When a complex of a monovacancy and vanadium at a substitutional site in face-centered cubic Ir (at the global minimum of its migration energy profile) is calculated with DFT (r2SCAN) (remark: a rival form or path lies close; the same calculation in PBEsol missed its lab check), the relaxation volume is -6.8 Å³.
We ran HSE06+rVV10 on r2SCAN+rVV10 geometries on one Ru atom on free-standing pristine monolayer 1H-MoS2, at 2% biaxial tension (where it lands, in a periodic sheet of 81 atoms) and found that its highest filled level relative to the vacuum (on the atom's side) is -5.49 eV and its lowest empty level relative to the vacuum (on the atom's side) is -4.36 eV.
When intact adsorbed TaCl5 on clean (110) surface of NiAl (at a coverage of 1.08/nm²) is calculated with r2SCAN on r2SCAN+rVV10 geometries, the work function with the adsorbate is 5.46 eV.
We ran harmonic transition-state theory on optB88-vdW//rev-vdW-DF2 on the reaction cyclo[CH(SiI2)CHCHCHCH]* → (Cp)* + SiI2* on Ni-terminated δ-Ni2Si(100) (axes b < a < c) (remark: the same calculation in rev-vdW-DF2 missed its lab check on barriers; a bond is so stretched that an adsorbate may be little more than its pieces) and found that its log10 of the backward rate constant in s⁻¹ (300 °C, per site at unit coverages) is 2.5.
We ran DFT (r2SCAN) on an In atom (bonded to 5 O; 3.22 Å from the defect) at an O vacancy (charge 0; the missing O was bonded to 1 In, 2 Ga and 1 Zn; nearest metals Ga at 1.5 Å, In at 1.9 Å, Zn at 2.0 Å, Ga at 2.4 Å and In at 3.2 Å) in amorphous In-Ga-Zn-O (In:Ga:Zn = 2:1:3) (remark: such values missed their lab check, which had only other elements; a learned potential made the glass) and found that its quadrupole coupling C_Q of ¹¹⁵In is -274 MHz and its field-gradient asymmetry η is 0.68.
We ran r2SCAN molecular dynamics on one impact of a neutral 25 eV H atom on fluorinated m-HfO2(-111) (18.3 F/nm²) (incident along the normal, aimed at a point 0.1 Å from the highest Hf atom, on a line that passes 0.54 Å from F 1.8 Å above the top and 0.10 Å from Hf at the top, slab at 0 K) (remark: one trajectory, not a mean) and found that its kinetic energy of the atoms that stay (at the run's end, after 81 fs) is 0.89 eV, its gain in potential energy (at the run's end, after 81 fs) is 1.56 eV and its energy carried off by the damping that stands for the surrounding solid (at the run's end, after 81 fs) is 0.02 eV.
When (ethylcyclopentadienyl)(pyrrolyl)ruthenium adsorbed on a full inhibitor layer of acetic acid (bound by AcOH + OH* → C2H3O2* + H2O; 0.7 per nm²) on methylated amorphous SiO2 with 2.8 Si-CH3/nm² and 1.4 OH/nm² (model of SiOCH) (in-plane cell area 1.45 nm²) is calculated with transition-state theory on HSE06-D3(BJ)//r2SCAN+rVV10 (remark: not checked against measurements; one patch of a glass that a learned potential made; the slab may have a lower form; with estimated vibrations), the Arrhenius activation energy of molecular desorption (250 °C) is 0.64 eV, the log10 of the rate constant of molecular desorption in s⁻¹ (150 °C) is 10.3, the log10 of the rate constant of molecular desorption in s⁻¹ (250 °C) is 11.7 and the log10 of the rate constant of molecular desorption in s⁻¹ (350 °C) is 12.7.
We ran rev-vdW-DF2 on the Ta_Zr defect 4.6 Å beneath the Si-terminated (021) surface of ZrSi2 (axes c < a < b) and found that its height of Ta above the clean surface's top atoms is -4.65 Å, its displacement of Ta from the lattice site is 0.03 Å, its distance from Ta to the nearest Si is 2.67 Å, its Bader charge of Ta is 0.90 e and its largest displacement of a host atom is 0.07 Å.